PBE0-D3(BJ) gives the gas-phase reaction SiH3(StBu) → SiH3(SH) + Me2C=CH2 (remark: not checked against measurements) a ΔH^‡(298 K), single step of 207.6 kJ/mol and an activation entropy ΔS‡ at T = 298 K and p = 1 bar for a single step of 19 J/(mol K).

DFT (PBEsol) predicts that Cr on Zr's site in rock-salt ZrN (Fm-3m) (remark: not checked against measurements) has a ΔE^f (hydrostatic, ΔV/V0 = -1.5%) of -143 meV, a ΔE^f (hydrostatic, ΔV/V0 = +1.5%) of 133 meV, a change in defect formation energy at -2% biaxial strain in the (001) plane of -352 meV, a change in defect formation energy at -1% strain under uniaxial stress along [100] of -69 meV and a change in defect formation energy at +1% strain under uniaxial stress along [100] of 56 meV.

rev-vdW-DF2 gives the reaction RhCl* → Rh* + Cl* on Rh(111) (remark: this method puts whole depositions too far uphill) a reaction energy at infinite separation of the adsorbed species of -0.02 eV.

ωB97M-V//r²SCAN+rVV10 gives the reaction O-H* + PCl3 → O-PCl2* + HCl on a-Al2O3 slab with 7.2 surface OH per nm² (slab cell with a surface area of 1.11 nm²) (remark: r2SCAN+rVV10 missed its lab check on barriers; a lower path may exist; one patch of a glass that a learned potential made; other bonds change too; the slab has a lower form) a transition-state energy referenced to the reactants at infinite separation of 0.12 eV.

r²SCAN + T-matrix and Boltzmann transport gives the Al interstitial in c-Si (+1 charge state, 1 × 10²⁰ defects per cm³, excluding phonon scattering by free carriers) (remark: this method missed its lab check on dopants that give free carriers) a lattice contribution to the thermal conductivity at 200 K of 170 W m-1 K-1, a lattice contribution to the thermal conductivity at 400 K of 79.7 W m-1 K-1 and a lattice contribution to the thermal conductivity at 600 K of 53.3 W m-1 K-1.

binary-encounter-Bethe (BEB) theory on Hartree-Fock orbitals with an ωB97M-V threshold predicts that gaseous AuF (name: gold monofluoride) (remark: not checked against measurements; its ionization threshold is unsure; Hartree-Fock's electronic state may differ from DFT's) has a maximum total electron ionization cross section σ_max of 6.84 Å² and a peak position of the electron-impact ionization cross section of 93 eV.

DFT (r2SCAN) predicts that the γ-line for a rigid shift of 1/2[1-11] on the (110) plane of Mo (Im-3m, no. 229) (ε∥ = −2% (biaxial, in-plane, tension positive)) has a magnitude of the slip displacement vector of 2.674 Å.

harmonic transition-state theory on RPBE//rev-vdW-DF2 predicts that the reaction Ir(CH2CHCCH2)(Cp)* → Ir(Cp)* + CH2CHCCH2* on Ir(211) has a log₁₀ of the forward rate constant kf (s⁻¹) at 200 °C of 11.5, a log₁₀ of the forward rate constant kf (s⁻¹) at 300 °C of 11.9, a log₁₀ of the forward rate constant kf (s⁻¹) at 400 °C of 12.2 and a log10 of the site-normalized backward rate constant in s⁻¹ at unit coverages, 300 °C of 7.2.

LC-ωPBE-D3(BJ)/SMD//B3LYP-D4 with no outer waters and a literature proton hydration energy gives the aqueous equilibrium [Pt(NH3)2(H2O)2]²⁺ ⇌ [Pt(NH3)2(OH)(H2O)]⁺ + H⁺ (remark: the same calculation in ωB97M-V/SMD missed its lab check; the method's mean absolute error on like measurements is 4.1 log units) a pKa (25 °C) of 4.2.

DFT (r2SCAN) predicts that interstitial C diffusion in Al3Ni2 (P-3m1, no. 164) (C adjacent to 2 Al and 2 Ni at the highest saddle for diffusion parallel to the (001) plane) has a minimum C-Al distance of 1.90 Å, a minimum C-Ni distance of 2.00 Å, a d(C–nearest ideal Al site) of 1.49 Å and a jump length of C of 1.34 Å.

r²SCAN-D4//ωB97X-D3(BJ) gives the gas-phase ion-pair formation e⁻ + OsOCl → OsCl⁺ + O⁻ + e⁻ (remark: not checked against measurements) a thermodynamic threshold (T = 0 K) of 13.44 eV.

DFT (r2SCAN) gives an O atom (bonded to 2 In and 1 Ga; 3.05 Å from the defect) at an O vacancy holding one H (charge +1; as H on metal; the missing O was bonded to 1 In, 1 Ga and 1 Zn; nearest metals Ga at 1.8 Å, Zn at 1.9 Å, In at 2.2 Å, Zn at 3.2 Å and Ga at 3.2 Å) in a-InGaZnO4 model prepared by cooling at 270 K/ps (remark: such values missed their lab check; a learned potential made the glass) a C_Q (e²qQ/h) of ¹⁷O of 4.70 MHz and a η (EFG) of 0.38.

DFT (r2SCAN) predicts that regular O atom near the a-Al2O3/a-InGaZn4O7 interface (1.0 Å into the amorphous InGaZn4O7 from interface 1, total charge +1, reaction: among the atoms of O-H, a step that breaks Zn-O and O-H and forms In-O and O-H) (remark: one path at one site in one model; a more direct path may be much lower; not checked against measurements) has a forward reaction barrier of 0.68 eV and a barrier height for the reverse reaction of 0.07 eV.

harmonic transition-state theory on r²SCAN+rVV10//rev-vdW-DF2 predicts that the formation of CH2CC* and CH* from CH2C(C)CH* on ruthenium (0001) precovered with CN at an areal density of 3.9 × 10¹⁴ cm⁻² (lateral cell area: 1.02 nm²) (remark: the same calculation in rev-vdW-DF2 missed its lab check on clean surfaces' barriers; the layer rearranges into a higher form than its reference, and a lower one may exist) has a log10 of the site-normalized backward rate constant in s⁻¹ at unit coverages, 300 °C of 2.5.

r²SCAN with HSE06 band edges predicts that W on Al's site in alpha-AlF3 (R-3c) (remark: spin-orbit coupling matters here, and is left out; less sure for a partly filled d or f shell; the host's gap may be too narrow) has a transition level ε(+/0) measured from the VBM of 5.51 eV and a transition level ε(+/0) measured down from the CBM of 5.01 eV.

harmonic transition-state theory on r²SCAN+rVV10//rev-vdW-DF2 gives the reaction Al(CH3CH(CH2)CH3)3* → Al(CH3CH(CH2)CH3)2* + CH3CH(CH2)CH3* on Al-terminated θ-CuAl2(001) precovered with 2.7 CH3CH(CH2)CH3 per nm² (1.83 nm² cell) (remark: the same calculation in rev-vdW-DF2 missed its lab check on clean surfaces' barriers; the layer rearranges into a higher form than its reference, and a lower one may exist; the search may have missed a lower arrangement of the layer; no saddle, as the path falls straight to the products; may be too fast, as any rise to the separated fragments isn't counted) a log10 of the reactive sticking probability at 300 °C, assuming no blocking by the layer of 0.0.

rev-vdW-DF2 predicts that the reaction Ru(acac)2(CO)2* → Ru(CH3C(O)CC(CH3)O)(acac)(CO)2* + H* on Ru/Si-terminated CsCl-type RuSi(110) (acac: acetylacetonate) has a C-H bond length in the transition state (breaking bond) of 1.67 Å, a TS imaginary mode frequency with a frozen slab (absolute value) of 816 1/cm, a q_Bader(ads) at the TS of -1.79 e and a ZPE correction to Ea,fwd of -0.18 eV.

transition-state theory on r²SCAN+rVV10 gives the etch step (*O)2(*S)SiF + HF(g) + HF(g) → (*O)(*S)SiF2 + *OH + HF(g) (HF breaking the Si-O back bond, with a second HF as the proton's relay; S in place of one of the site's O neighbours) on OH-terminated α-cristobalite SiO2(101) (4.9 single silanols/nm²) (A = 1.63 nm² per surface cell) (remark: this method missed its lab check on barriers; a higher saddle may lie on the way) a log10 of the first-order rate constant in s⁻¹ for reaction of the adsorbed reactant at 25 °C of -14.4, a log10 of the first-order rate constant in s⁻¹ for reaction of the adsorbed reactant at 250 °C of -3.2 and a log10 of the first-order rate constant in s⁻¹ for reaction of the adsorbed reactant at 600 °C of 2.7.

a collision-limit estimate on PBE0-D3(BJ) with Lindemann falloff predicts that the gas-phase reaction Al(CH3)2Br → Al(CH3)Br + CH3 (remark: not checked against measurements) has a lg(k_upper / s⁻¹) at 300 °C, 100 Pa of N2 of -12.2.

DFT (r2SCAN) predicts that C on S's site next to Ti on Mo's site in 2H-MoS2 (P63/mmc) (2H polytype, at the measured lattice, charge -1, Cs symmetry, local vibrational mode: the 3rd highest of 3) (remark: may lie within the host's longitudinal optical band) has a harmonic isotope shift ν(¹³C) − ν(¹²C) for substitution of the defect C atom of -10.4 1/cm and an isotope shift of the harmonic wavenumber (⁴⁶Ti in place of ⁴⁸Ti at a Ti 2.04 Å from the defect's C) of 1.7 cm-1.

ωB97M-V without VV10//ωB97X-D3(BJ) predicts that gaseous ZnCl(NSi2H6) (name: chloro(disilylamido)zinc) (remark: not checked against measurements) has an average static electronic dipole polarizability of 14.3 Å³.

transition-state theory on rev-vdW-DF2//r²SCAN+rVV10 gives the reaction Ru(C6H6)(chd) → Ru(chd)* + C6H6* (Ru(C6H6)(chd) = (benzene)(1,3-cyclohexadiene)ruthenium) at a full inhibitor layer of butanethiol (bound by BuSH → C4H9S* + ½ H2; 5.6 per nm²) on pristine (100) surface of TiN (1.78 nm² supercell, gas pressure 10 Pa) (remark: not checked against measurements; from a constrained structure, not a true saddle; its electronic state is in doubt; the inhibitors move aside, over an unknown barrier; the reference layer relaxed to a lower form; with estimated vibrations) a base-10 logarithm of the unimolecular rate constant from the adsorbed state in s⁻¹ at 250 °C of -50.2.

r²SCAN+rVV10 gives the etch step *WO2Cl + *Cl → WO2Cl2(g) (the W is an adatom, and takes Cl from the terrace) on (110) surface of tungsten carrying 0.9 Cl per nm² on the terrace (A = 1.13 nm² per surface cell) (remark: not checked against measurements) an E_rxn to the isolated products of 5.28 eV, a reaction energy to the adsorbed products, before desorption of 0.72 eV and an energy to desorb the gaseous product of 4.56 eV.

CCSD(T)//ωB97X-D3(BJ) predicts that dissociative electron ionisation of an isolated CH2=NH molecule into H⁺, neutral H2CN and 2 outgoing electrons (parent molecule: methanimine) has a thermodynamic threshold (T = 0 K) of 17.31 eV.

DD-PBE0 on HSE06 geometries predicts that the Fe interstitial in 4H-SiC (P63mc, no. 186) (4H polytype, charge -1, spin 1/2, about C1 symmetry, nucleus: Si with 4 C at 1.78 to 1.90 Å, 3.8 Å from the atom with the most spin) has a N↑ − N↓ in the atom's Voronoi cell of 0.001 electrons.

transition-state theory with Eckart tunneling on r²SCAN-D4//ωB97X-D3(BJ) gives the gas-phase reaction HfCp2Cl2 + cyclo[NHSiH2NHSiH2] → Hf(NHSiH2NHSiH2(cyclo[CHCHCHCHCH]))CpCl2 (second reactant: a molecular model of a silazane ring of two Si; surface modeled: silicon nitride) (remark: not checked against measurements; a structure keeps a stray imaginary mode) a log10 k_HPL at 100 °C (k in cm³/molecule/s) of -28.5, a log10 k_HPL at 200 °C (k in cm³/molecule/s) of -25.9, a log10 k_HPL at 300 °C (k in cm³/molecule/s) of -24.1 and a log10 k_HPL at 400 °C (k in cm³/molecule/s) of -22.9.

PBEsol on r²SCAN+rVV10 geometries gives SrSnO3 perovskite (orthorhombic Pnma film, (001) epitaxy, isotropic in-plane strain +2%, pseudocubic axes b ≥ a) (remark: not checked against measurements) an average Born effective charge of Sr along the a axis of 2.55 e, a mean strontium dynamical effective charge along the b axis of 2.55 e, an average dynamical effective charge of strontium in the c direction of 2.47 e, an average Born effective charge of Sn along the a axis of 4.34 e, a mean tin dynamical effective charge along the b axis of 4.34 e and an average dynamical effective charge of tin in the c direction of 4.23 e.

HSE06 on r²SCAN geometries gives an In atom (neighbours O at 2.16, 2.21, 2.22, 2.24, 2.25 and 2.29 Å; nearest metal Ga at 3.13 Å; 4.91 Å from the defect) at an O vacancy (charge +1; the missing O was bonded to 1 In, 1 Ga and 1 Zn; nearest metals Zn at 1.7 Å, Ga at 2.0 Å, In at 2.2 Å, Ga at 2.8 Å and Zn at 3.5 Å) in a-InGaZnO (In:Ga:Zn = 2:1:1) (remark: a learned potential made the glass; it may ionize in a larger cell; this form is never the stable one in HSE06) a spin-up minus spin-down s-electron count in the atomic PAW sphere of 0.002 electrons, a p contribution to the atom's net spin in its projector augmented-wave (PAW) sphere of 0.001 electrons and a d-projected spin population within the atomic PAW sphere of 0.001 electrons.

PBEsol on HSE06 geometries gives a Li–vacancy defect pair (Li_Zn–V_Zn) in wurtzite ZnO (P63mc, no. 186) (charge -2, spin 1/2, about C1 symmetry, nucleus: Zn with 4 O at 1.93 to 1.98 Å, 1.97 Å from the atom with the most spin) (remark: the isotropic part lacks core polarization) an isotropic hyperfine coupling constant of ⁶⁷Zn of -19.4 MHz and an axial hyperfine parameter b(⁶⁷Zn) (where A∥ = a + 2b) of 3.31 MHz.

DLPNO-CCSD(T)/CBS//B3LYP-D4 plus ωB97M-V/SMD solvation predicts that the aqueous cleavage of the Si-N bond of Si(NH2)2F-NHSiH3 (a cluster model of silicon nitride) by HF2⁻ (no further explicit waters, etchant at 1 mol/L, associative path) (remark: this method missed its lab check; the change with temperature is unreliable; probably overstates the barrier, as another protonated group would leave first; with so few waters the separated reactants lie too high, so the etchant seems too reactive; ωB97M-V's Si-N barriers are far below those from measured etch rates) has a log₁₀(k_TST/s⁻¹) per bond (80 °C, [etchant] = 1 M) of 5.9.

DFT (r2SCAN) predicts that NiSi (MnP-type), (101) twin boundary, B on Si site (segregation site: most compressed Si, boundary area per solute atom = 1.01 nm²) (remark: not checked against measurements) has a segregation energy relative to a substitutional site in bulk NiSi (negative = favorable segregation) of -0.17 eV.

ωB97M-V//ωB97X-D3(BJ) gives gaseous MnO2Cl (name: chlorodioxomanganese) (remark: a ground state's spin is unsure; spin-contaminated) a weight of O-centered 2p orbitals in the vertical-ionization hole orbital of 56 %, a weight of Cl-centered 3p orbitals in the vertical-ionization hole orbital of 22 %, a weight of Mn-centered 3d orbitals in the vertical-ionization hole orbital of 20 % and an RMS radius of the vertically ionized orbital of 1.7 Å.